Calculated properties

a-InGaZnO4 (low density, 5.53 g/cc), Ga atom (with a share of the trapped electrons; neighbours O at 1.81, 1.85 and 1.89 Å; nearest metal Zn at 2.59 Å; 1.56 Å from the defect) at an O vacancy (charge 0; the missing O was bonded to 1 In, 1 Ga and 1 Zn; nearest metals Ga at 1.6 Å, In at 1.8 Å, Zn at 1.9 Å, Zn at 3.1 Å and Zn at 3.1 Å) by r²SCAN ΔSCF (remark: not checked against measurements; a learned potential made the glass; includes a lasting rearrangement of the glass) → core-level Ga 2p binding-energy shift (relative to its element's mean in the defect-free film) -0.60 eV